First-principles data

HfTiNb2N4 in Pmm2, neutral N vacancy (next to 2 Hf, 2 Nb and 2 Ti), 32-atom cell by GGA-PBEsol -> average outward displacement of the defect's nearest neighbors 0.028 Å, maximum host-atom displacement 0.079 Å
cubic MnNi₂Si in Fm3̄m, neutral Ni vacancy, calculated in a cell of 32 atoms by GGA-PBEsol -> average outward displacement of the defect's nearest neighbors -0.108 Å, maximum host-atom displacement 0.223 Å
CoNiAl2 in Imm2, neutral Co vacancy (site 1 of 3), 24-atom cell by GGA-PBE -> average outward displacement of the defect's nearest neighbors -0.054 Å, maximum host-atom displacement 0.067 Å
wurtzite AlN, neutral Al vacancy, biaxially strained by -0.5% in the (0001) plane, cell of 36 atoms by GGA-PBEsol -> average outward displacement of the defect's nearest neighbors 0.182 Å, maximum host-atom displacement 0.198 Å
monoclinic TiSc₂SiO₇ in Cm, neutral O vacancy (site 3 of 5), calculated in a cell of 33 atoms by GGA-PBE -> average outward displacement of the defect's nearest neighbors -0.295 Å, maximum host-atom displacement 0.320 Å
LaCu2 in P6/mmm, neutral La vacancy, 36-atom cell by GGA-PBEsol -> average outward displacement of the defect's nearest neighbors -0.029 Å, maximum host-atom displacement 0.061 Å
trigonal ordered Cd₀.₅Zn₀.₅S in P3m1, neutral antisite Cd on the Zn sublattice, calculated in a cell of 36 atoms by GGA-PBEsol -> average outward displacement of the defect's nearest neighbors 0.158 Å, maximum host-atom displacement 0.159 Å
cubic Fe₂Ta in Fd3̄m, neutral antisite Fe on the Ta sublattice, calculated in a cell of 24 atoms by GGA-PBEsol -> average outward displacement of the defect's nearest neighbors -0.032 Å, maximum host-atom displacement 0.136 Å
trigonal ordered ZnS₀.₅Se₀.₅ in P3m1, neutral S vacancy (site 1 of 2), calculated in a cell of 32 atoms by GGA-PBE -> average outward displacement of the defect's nearest neighbors -0.074 Å, maximum host-atom displacement 0.771 Å
beta-BiKS₂, neutral antisite Bi on the K sublattice, calculated in a cell of 28 atoms by GGA-PBE -> average outward displacement of the defect's nearest neighbors -0.193 Å, maximum host-atom displacement 0.203 Å
monoclinic IrTiSi₂ in P2₁/m, neutral Ti vacancy, calculated in a cell of 32 atoms by r²SCAN -> average outward displacement of the defect's nearest neighbors -0.100 Å, maximum host-atom displacement 0.482 Å
trigonal AlGaInN₃ in P3m1, neutral N vacancy (next to 1 Al and 3 In), calculated in a cell of 36 atoms by GGA-PBEsol -> average outward displacement of the defect's nearest neighbors -0.066 Å, maximum host-atom displacement 0.210 Å
trigonal GaIn₅N₆ in P3m1, neutral N vacancy (site 6 of 6), calculated in a cell of 36 atoms by GGA-PBE -> average outward displacement of the defect's nearest neighbors -0.063 Å, maximum host-atom displacement 0.093 Å
trigonal Sn₂NbS₄Se₂ in P3m1, neutral antisite S on the Se sublattice (next to 3 Nb), calculated in a cell of 36 atoms by PBE+D3(BJ) -> average outward displacement of the defect's nearest neighbors -0.051 Å, maximum host-atom displacement 0.055 Å
beta1-Cu3Al in Fm-3m, neutral Cu vacancy (next to 4 Al and 4 Cu), 32-atom cell by GGA-PBE -> average outward displacement of the defect's nearest neighbors -0.106 Å, maximum host-atom displacement 0.141 Å
delta-Al3Ni2 in P-3m1, neutral Ni-on-Al antisite (6-fold site), 30-atom cell by GGA-PBE -> average outward displacement of the defect's nearest neighbors 0.022 Å, maximum host-atom displacement 0.104 Å
tetragonal Zr₂GeSiO₈ in I4̄, neutral O vacancy (next to 1 Si), calculated in a cell of 24 atoms by LDA -> average outward displacement of the defect's nearest neighbors -0.190 Å, maximum host-atom displacement 0.191 Å
orthorhombic NbTi₂Hf₂N₅ in Imm2, neutral Hf vacancy (site 1 of 2), calculated in a cell of 50 atoms by GGA-PBEsol -> average outward displacement of the defect's nearest neighbors 0.021 Å, maximum host-atom displacement 0.125 Å
cubic ZrBaO₃, neutral O vacancy, calculated in a cell of 35 atoms by GGA-PBE -> average outward displacement of the defect's nearest neighbors 0.030 Å, maximum host-atom displacement 0.071 Å
trigonal ordered Si₀.₅Ge₀.₅ in P3m1, neutral antisite Ge on the Si sublattice (site 3 of 4), calculated in a cell of 32 atoms by GGA-PBEsol -> average outward displacement of the defect's nearest neighbors 0.034 Å, maximum host-atom displacement 0.042 Å
trigonal ordered Cd₀.₅Zn₀.₅O in P3m1, neutral O vacancy (next to 4 Zn), calculated in a cell of 32 atoms by GGA-PBE -> average outward displacement of the defect's nearest neighbors -0.040 Å, maximum host-atom displacement 0.296 Å
trigonal Cd₂Mg₂Se₃Te in P3m1, neutral Cd vacancy (next to 4 Se), calculated in a cell of 32 atoms by GGA-PBE -> average outward displacement of the defect's nearest neighbors -0.113 Å, maximum host-atom displacement 0.251 Å
monoclinic Pt₃TiSSe₇ in Pm, neutral Se vacancy (site 5 of 7), calculated in a cell of 24 atoms by PBE+D3(BJ) -> average outward displacement of the defect's nearest neighbors 0.028 Å, maximum host-atom displacement 0.073 Å
defect chalcopyrite In₂ZnSe₄, neutral In vacancy (site 1 of 2), calculated in a cell of 35 atoms by GGA-PBEsol -> average outward displacement of the defect's nearest neighbors -0.539 Å, maximum host-atom displacement 1.369 Å